First-principles data

| crystal | space group | method | result |
|---|---|---|---|
| AuAgCl6 | C2/m | r²SCAN+rVV10 | ΔE_hull 54 meV/atom; cohesive energy of the solid 2.29 eV per atom; D_calc 4.01 g/cm3; ΔE_f with SOC -0.435 eV per atom |
| Zn2PtCa8 | Cm | DFT-r2SCAN | electronic density of states N(E_F) with SO coupling 0.77 per eV per atom; E_coh with spin-orbit coupling 2.50 eV per atom |
| MnZnSeS | R3m | r²SCAN shifted to the HSE06 gap | energy at which direct absorption first reaches 1 per micrometre 3.07 eV; calculated energy difference ΔE (absorption onset minus band gap) 0.11 eV; energy at which direct absorption first reaches 10 per micrometre 3.62 eV; direct contribution to the absorption coefficient at 589 nm 0.00 per μm; maximum theoretical PV efficiency for a 0.5-micrometer-thick absorber (direct absorption only) 4.0 % |
| Ti3Fe2In | P4/mmm | DFT-r2SCAN | maximum ρλ over the transport axes 21.5 ×10⁻¹⁶ Ω m²; transport spin polarisation 73 % |